DFT results

## tetragonal Sc₅AuAg₄ (P4/mmm, #123)
HSE06 results
lowest zone-center optical phonon frequency (negative if imaginary): 47.17 cm⁻¹

## trigonal ordered Hf₀.₅Ti₂.₅C₂ (P3m1, #156), at 8 GPa
r2SCAN results
calculated electronic band gap: 0.00 eV

## rhombohedral ordered Ga₂Sb₁.₅As₃.₅ (R3, #146)
MACE-MPA-0 (machine-learned potential) results
C11: 67.09 GPa
C12: 30.33 GPa
C13: 30.69 GPa
C33: 61.88 GPa
C44: -2.14 GPa

## monoclinic ordered Zn₀.₅Cd₀.₅Se₂ (P2₁/c, #14)
CAM-B3LYP results
calculated direct band gap: 4.630 eV